With r2SCAN, we obtain for an extra Tl atom in amorphous fluorosilicate glass (SiOF) with 7% F (q = 0, ensemble mean over amorphous models, lowest-energy site in each) (remark: the glass is a bond-switching model) a q_Bader(Tl) of 0.17 e and a total magnetic moment of 1 μB.

Calculations on a C atom (bonded to 2 H and 2 C; one of 2 alike) of intact adsorbed Ru(EtCp)2 on bare Ge(100), with buckled dimers (p(2×2)) (coverage 0.78 per nm²) with r²SCAN ΔSCF on r²SCAN+rVV10 geometries (remark: not checked against measurements; partly dissociated, with a bond stretched by over 18%) yield a core-level C 1s binding-energy shift (relative to C bonded to 2 H and 2 C in gaseous Ru(EtCp)2) of -0.31 eV, an initial-state part of the C 1s shift (relative to C bonded to 2 H and 2 C in gaseous Ru(EtCp)2) of 1.30 eV and a final-state (screening) part of the C 1s shift (relative to C bonded to 2 H and 2 C in gaseous Ru(EtCp)2) of -1.61 eV.

With r2SCAN, we obtain for substitutional N on the O site complexed with substitutional Hf on the La site in A-type lanthana (q = -2, 4-fold coordinated O site, host O–La bond lengths 2.37–2.45 Å) (remark: such values missed their lab check, which had only other elements) an initial-state ΔBE(La 3d) vs. defect-free crystal (single atom at r = 3.0 Å from defect center) of -0.20 eV, a La 3d core-electron binding energy shift ΔCEBE referenced to defect-free bulk (initial-state model, mean of 2 atoms at a distance of 3.2 Å from the defect centre) of -0.36 eV, an initial-state ΔBE(La 3d) vs. defect-free crystal (single atom at r = 3.6 Å from defect center) of -0.09 eV, an initial-state ΔBE(La 3d) vs. defect-free crystal (single atom at r = 4.0 Å from defect center) of -0.24 eV, a La 3d core-electron binding energy shift ΔCEBE referenced to defect-free bulk (initial-state model, mean of 2 atoms at a distance of 5.1 Å from the defect centre) of -0.39 eV and a La 3d core-electron binding energy shift ΔCEBE referenced to defect-free bulk (initial-state model, mean of 2 atoms at a distance of 5.4 Å from the defect centre) of -0.42 eV.

With r²SCAN on HSE06 geometries, we obtain for Mn on Ga's site next to a vacancy of Ga in wurtzite GaN in P63mc (charge +2, spin 5/2, about Cs symmetry, nucleus: Ga with 4 N at 1.93 to 1.94 Å, 4.53 Å from the atom with the most spin, mean of 2 alike) (remark: a state with opposed spins is lower; the ground state is unsure) a ⁶⁹Ga nuclear quadrupole coupling eQV_zz/h of 9.42 MHz and a N↑ − N↓ in the atom's Voronoi cell of -0.006 electrons.

Calculations on the loss of one H atom from adsorbed N2H4 to the Mo(110) surface, leaving NH2NH* and H*, at a chlorine precoverage of 5.3 atoms per nm² (1.12 nm² surface supercell) with harmonic transition-state theory on r²SCAN+rVV10//rev-vdW-DF2 (remark: the same calculation in rev-vdW-DF2 missed its lab check on clean surfaces' barriers; the layer rearranges into a higher form than its reference, and a lower one may exist) yield a log10 of the rate constant of the forward reaction in s⁻¹ at 200 °C of 7.1, a log10 of the rate constant of the forward reaction in s⁻¹ at 300 °C of 8.2, a log10 of the rate constant of the forward reaction in s⁻¹ at 400 °C of 8.9 and a log10 k_b (s⁻¹ per site, unit coverages) at 300 °C of -0.6.

Calculations on a Zn atom (bonded to 4 O; 2.91 Å from the defect) at an O vacancy with one H 2.0 Å away (charge -1; as H on metal; the missing O was bonded to 1 In and 2 Ga; the metals nearest to the vacant site are Ga at 1.5 Å, In at 1.6 Å, Ga at 2.3 Å, Ga at 3.3 Å and Zn at 3.6 Å) in amorphous In-Ga-Zn oxide (In:Ga:Zn = 1:4:1) with r2SCAN (remark: not checked against measurements; a learned potential made the glass; metals trap two of the electrons, and in HSE06 such forms are almost never as stable as charge +1; without the cell's charged background, about 0.2 eV higher per unit of positive charge; with the core hole its sign may differ) yield a Zn 1s BE shift (initial state only) vs. mean Zn BE of the defect-free film of -0.18 eV and an initial-state Zn 1s core-level binding energy shift relative to the same atom in the defect-free structure of 0.06 eV.

With HSE06, we obtain for Ag on In's site in zinc-blende InP in F-43m (in its lowest form at each charge) a change in defect formation energy at -1.5% volumetric strain under hydrostatic deformation, charge state -2, Fermi level at the VBM of -24 meV, a change in defect formation energy at +1.5% volumetric strain under hydrostatic deformation, charge state -2, Fermi level at the VBM of 19 meV, a formation energy shift for q = -2 at E_F = E_V under -2% in-plane biaxial strain on (001), energetically preferred orientation of -189 meV, a formation energy shift for q = -2 at E_F = E_V under +2% in-plane biaxial strain on (001), energetically preferred orientation of -238 meV, a change in defect formation energy at -1% strain under uniaxial stress along [110] for charge state -2, most favorable orientation, Fermi level at the VBM of -111 meV and a change in defect formation energy at +1% strain under uniaxial stress along [110] for charge state -2, most favorable orientation, Fermi level at the VBM of -59 meV.

With r²SCAN with semicore states, we obtain for a Ga atom (bonded to 4 O at 1.78 to 1.87 Å) in amorphous indium gallium oxide with an atomic In:Ga ratio of 1:5 (quenched, defect-free, sample ID 3) (remark: such values missed their lab check; a learned potential made the glass; the sign means little, as η is near 1) a quadrupole interaction constant C_Q of the ⁷¹Ga nucleus of 20.9 MHz.

Calculations on substitutional N on the O site complexed with substitutional Al on the Y site in cubic yttria (charge +2, spin 1/2, on the Y site with 6 O at a mean 2.28 Å, about C1 symmetry, nucleus: Y with 6 O at 2.19 to 2.44 Å, 3.35 Å from the atom with the most spin) with HSE06 (remark: the isotropic part lacks core polarization) yield a smallest-magnitude principal value of the ⁸⁹Y hyperfine tensor of -4.98 MHz, a ⁸⁹Y principal hyperfine coupling constant (intermediate in magnitude) of -5.04 MHz and a largest-magnitude principal component of A(⁸⁹Y) of -7.49 MHz.

With RPBE + harmonic transition-state theory on rescaled r²SCAN geometries and vibrations, we obtain for one oxygen atom introduced into the amorphous NbN structure (over-barrier hopping only, averaged over simulation cells) (remark: not checked against measurements; a most stable site has a host atom moved to another place, and a lower one may have been missed; a cell of the glass isn't fully settled; the settled glass's own saddles weren't calculated, which makes the barrier unsure; for H in metallic glasses such barriers are mostly above the measured ones; a learned potential made the glass; may be off by several orders of magnitude) a log10 diffusivity (m²/s, 25 °C) of -49.6, a log10 diffusivity (m²/s, 100 °C) of -41.0 and a log10 diffusivity (m²/s, 400 °C) of -25.8.

With CCSD(T)//ωB97X-D3(BJ), we obtain for gaseous AlMe(dmae) (name: (2-dimethylaminoethoxo)(methyl)aluminium) (remark: not checked against measurements) an IE_v of 6.01 eV, an adiabatic ionization energy (AIE) of 4.90 eV, an EA_vert of 0.09 eV, an adiabatic EA of 0.40 eV and a VDE of the anion of 0.78 eV.

Calculations on He in an interstitial position in hexagonal vanadium disilicide (VSi2) in P6_222, #180 (most stable position, He coordination: 1 V + 2 Si) with r2SCAN (remark: rough, from a coarse k-mesh) yield an Ω_rel of 8.5 Å3.

Calculations on a surface Zr atom (bonded to 6 O, and to N of the adsorbate; 0.9 Å below the adsorbate-free surface's top heavy atom; one of 2 alike) beside intact adsorbed Sn(NMe2)4 on pristine (-111) facet of m-ZrO2 (at a coverage of 0.75/nm²) with r²SCAN on r²SCAN+rVV10 geometries (remark: less sure, as electrons probably drifted into a level that the hole pulls down) yield a Zr Bader charge (core-hole state, incl. hole charge) of 2.63 e.

Calculations on the initially bare NiSi(010) surface (Pnma, shortest axis b) at an adsorbed N coverage of 14.2 nm⁻² (surface unit cell of 1.13 nm²) with r²SCAN+rVV10 (remark: a rebuilt layer, which a real surface needn't reach; the starting surface has a lower form) yield a WF of 5.07 eV and a work function change relative to the unmodified surface of 0.29 eV.

Calculations on Ar at the Σ7 (21-30)[0001] symmetric tilt grain boundary in hcp Ru (one solute atom per 0.61 nm²) with RPBE (remark: only its sign in r2SCAN was checked against measurements; the host has moments that may be an artifact) yield a ΔW_sep per solute atom (Rice-Wang), as-cleaved solute site, negative for embrittlement of -5.02 eV.

With r²SCAN molecular dynamics, we obtain for the recoil ejection of Si from the surface of clean Si(100)-p(2×2) buckled-dimer surface after addition of 10.2 Cl atoms per nm² (kick along the outward normal to the Si atom and not to its ligands, which has 1 Si-Si and 3 Si-Cl bonds to the surface or its ligands and lies 1.03 Å below the highest atom, 1.18 nm² cell at 0 K, one trajectory after a recoil of 4.316 eV, the departing fragment being the kicked atoms with any ligands that hung on them, less any that have broken away) an E_⊥ of the departing fragment at 50.89 fs of 0.70 eV.

With BEEF-vdW + harmonic transition-state theory on rescaled rev-vdW-DF2 geometries and vibrations, we obtain for inward diffusion of nitrogen at the Si-terminated (10-11) face of hexagonal MoSi2 (N overlayer of areal density 5.6 nm⁻² (4 atoms per cell), most weakly held atom penetrating from its optimal site no more than 2.15 Å beneath the surface to its optimal site 2.15 to 4.3 Å beneath it, remainder left adsorbed) (remark: not checked against measurements; the layer reconstructs the surface, and other reconstructions may be lower; metastable, as a structure with another adatom moved lies lower; a lower route may have been missed) a log₁₀ rate constant (s⁻¹) at 200 °C of -11.7, a log₁₀ rate constant (s⁻¹) at 300 °C of -7.4 and a log₁₀ rate constant (s⁻¹) at 400 °C of -4.3.

Calculations on substitutional Pb on the Hf site in monoclinic hafnia (charge -1, spin 1/2, about C1 symmetry, nucleus: O with 3 Hf at 2.12 to 2.19 Å and 1 Pb at 2.30 Å, 2.3 Å from the atom with the most spin) with DD-PBE0 on HSE06 geometries (remark: this charge is never the stable one) yield a ¹⁷O isotropic hyperfine coupling constant of -72.9 MHz, a ¹⁷O anisotropic hfi parameter (A∥ − a)/2 of -16.6 MHz, a ¹⁷O quadrupolar coupling constant C_Q of -1.04 MHz and a N↑ − N↓ in the atom's Voronoi cell of 0.106 electrons.

With transition-state theory on HSE06-D3(BJ)//r²SCAN+rVV10, we obtain for the reaction Al(CH3)3(g) → Al(CH3)2* + CH3* (dissociative adsorption; Al(CH3)2 goes to the In rest atom and CH3 to the In adatom) at an adatom and the nearest rest atom (bare In and bare In) on clean InN(0001)-(2×2) surface with In adatoms (surface cell area 1.30 nm²) (remark: r2SCAN+rVV10 missed its lab check on barriers; this method's largest rise lies between other states) a log10(k/s⁻¹) from the adsorbed state at 400 °C of 12.2.

Calculations on gaseous SiF3(OMe) (name: trifluoro(methoxy)silane) with binary-encounter-Bethe (BEB) theory on G0W0 levels//ωB97X-D3(BJ) (remark: not checked against measurements) yield a total EI cross section (200 eV) of 8.67 Å², a total EI cross section (500 eV) of 5.58 Å² and a total EI cross section (1000 eV) of 3.51 Å².

With r2SCAN, we obtain for substitutional Co on the Sc site at the Σ5 (310)[001] symmetric tilt grain boundary in L1₂-ordered Al3Sc (A = 1.06 nm² per solute) (remark: not checked against measurements; the solute relaxes over 1 Å off that site) an energy change on moving the solute from a substitutional site in bulk Al3Sc to the most stable segregation site of -1.58 eV.

Calculations on InAs (F-43m) with Sc replacing 1.56% of the In atoms (2.8×10²⁰ cm⁻³) (neutral dopants in a periodic supercell, lattice constants fixed at the undoped r2SCAN+rVV10 values, without SOC) with r2SCAN (remark: not checked against measurements) yield a center of the conduction-band Sc d level relative to the valence band edge of 1.90 eV, a lowest energy of the scandium d level in the conduction band, referenced to the top of the valence band of 1.72 eV, an upper edge of the Sc d level in the conduction band relative to the VBM of 2.36 eV, a Sc d-level filling in the conduction band of 0.0 % and a Sc contribution to the Sc d-derived level in the conduction band of 47 %.

Calculations on Sn diffusion by exchange with a vacancy in cubic rhodium aluminide (RhAl) in Pm-3m, #221 (initial configuration Sn on Rh site plus V(Rh), ground-state pair has Sn shifted to the Al site) with optB86b-vdW on r²SCAN geometries (remark: the same calculation in r2SCAN missed its lab check; may not be converged with the cell's size; an upper bound) yield a Q at fixed vacancy concentration of 2.87 eV.

With RPBE on r²SCAN geometries, we obtain for Pt diffusion by exchange with a vacancy in cubic OsAl in Pm-3m, #221 (Al sublattice, paired with V_Al, rich limits at the elemental references or the onset of spontaneous vacancy formation, other compounds not considered) (remark: the same calculation in r2SCAN missed its lab check; a lower, disordered structure isn't counted; an upper bound; diffusion in real samples may be far faster) a diffusion activation energy at the equilibrium vacancy concentration under Os-rich conditions of 5.37 eV and a diffusion activation energy at the equilibrium vacancy concentration under Al-rich conditions of 6.10 eV.

Calculations on a Zn atom (bonded to 4 O; to 5 O without the defect; 2.92 Å from the defect) at an O vacancy (charge +2; the missing O was bonded to 2 In and 1 Ga; nearest metals Ga at 2.1 Å, In at 2.4 Å, In at 2.4 Å, Zn at 2.9 Å and In at 3.5 Å) in amorphous oxide with a metal composition of In:Ga:Zn = 10:1:1 with LAK on r²SCAN geometries (remark: such values missed their lab check; a learned potential made the glass) yield a zinc-67 quadrupolar coupling C_Q of 17.5 MHz.

With ωB97M-V/SMD//B3LYP-D4, we obtain for the aqueous cleavage of the Si-O bond of Si(OH)3-OAs(OH)2 (a cluster model of arsenic-doped oxide) by two HF (extra explicit H2O: 3, etchant: 1 mol/L, preassociated, mechanism: associative) (remark: this method missed its lab check) a gas-phase electronic term ΔE‡_gas of the Gibbs energy of activation at 25 °C of -32.7 kJ/mol, an implicit solvation contribution to the free energy barrier at 25 °C of 17.1 kJ/mol, a ZPE contribution to ΔG‡ at 25 °C of 12.9 kJ/mol, a thermal enthalpy contribution to the Gibbs free energy of activation at 25 °C of -2.2 kJ/mol and an entropic component of the activation free energy (−TΔS, 25 °C) of 59.5 kJ/mol.

Calculations on the transition state for diffusion of N into the Si/Ti-terminated TiSi(210) surface (axes b < c < a, the most weakly bound atom of an adsorbed layer of 10.3 N atoms/nm² (10 per cell), with the others left on the surface, between its most stable site on the surface and that up to 2.15 Å deep) with rev-vdW-DF2 (remark: the layer reconstructs the surface, and other reconstructions may be lower) yield a N height above the topmost atoms of the clean surface of -1.96 Å, a nearest-neighbor N–Si distance of 1.76 Å, a nearest-neighbor N–Ti distance of 1.93 Å, a nearest-neighbor N–N distance between this atom and the rest of the layer of 2.76 Å and a q_Bader(N) of -1.71 e.

Calculations on hydrogen adatom on Si-terminated NbSi2(10-12) bearing 11.7 preadsorbed Si atoms per square nanometre (1.53 nm² surface supercell) with rev-vdW-DF2 (remark: the layer has a lower arrangement that the search missed) yield a shortest H-Si distance (adsorbate H, surface Si) of 1.50 Å.

With r²SCAN+rVV10//rev-vdW-DF2, we obtain for the reaction SiH3CH3* → SiH2CH3* + H* on Si-terminated MnP-type RhSi(011) (axes b < a < c) precovered with 8.8 Cl per nm² (1.58 nm² cell) (remark: the same calculation in rev-vdW-DF2 missed its lab check on clean surfaces' barriers; it binds differently on the clean surface) a transition-state destabilisation relative to the clean surface, both energies referenced to the gas (positive = less stable) of 0.10 eV.

With HSE06, we obtain for substitutional Be on the Ga site complexed with substitutional Al on the Ga site in monoclinic gallium(III) oxide (charge +1, spin 1, on the Ga site with 4 O at a mean 1.84 Å and the Ga site with 6 O at a mean 2.00 Å, about C1 symmetry, nucleus: Ga with 6 O at 1.91 to 2.18 Å, 2.18 Å from the atom with the most spin) (remark: the isotropic part lacks core polarization) a ⁶⁹Ga principal hyperfine coupling constant (smallest in magnitude) of -19.4 MHz, an intermediate-magnitude principal value of the ⁶⁹Ga hyperfine tensor of -19.6 MHz and a largest-magnitude principal value of the ⁶⁹Ga hyperfine tensor of -19.8 MHz.

With r²SCAN+rVV10, we obtain for the reaction B-O-H* + GaMe3 → B-O-GaMe2* + CH4 (next cycle's ligand exchange; following O-H* + BCl3 → O-BCl2* + HCl and then O-BCl2* + H2O → O-BCl(OH)* + HCl and then O-BCl(OH)* + H2O → O-B(OH)2* + HCl; the grafted B is bonded to one O of the surface) on α-cristobalite SiO2(101) with a single-silanol density of 4.9 nm⁻² (1.63 nm² surface cell) (remark: not checked against measurements) a reactant adsorption energy (negative if bound) of -0.87 eV, an E(separated products) − E(separated reactants) of -1.19 eV, a ΔE_rxn (separated reactants → separated products, best site found) of -1.81 eV, an energy of reaction with all products still adsorbed, relative to the isolated reactants of -1.39 eV and a desorption energy E_des of the gaseous product of 0.20 eV.

Calculations on an O atom (bonded to 3 In; 3.07 Å from the defect) at an O vacancy holding one H (charge -1; as H on metal; the missing O was bonded to 2 In and 1 Ga; nearest metals In at 1.6 Å, Ga at 1.8 Å, In at 2.2 Å, In at 3.5 Å and In at 3.5 Å) in amorphous indium gallium oxide with an atomic In:Ga ratio of 2:1 with r2SCAN (remark: such values missed their lab check; a learned potential made the glass; it may ionize in a larger cell; metals trap two of the electrons, and in HSE06 such forms are almost never as stable as charge +1) yield a NQCC C_Q for ¹⁷O of 2.76 MHz and an asymmetry parameter η of the electric field gradient tensor of 0.21.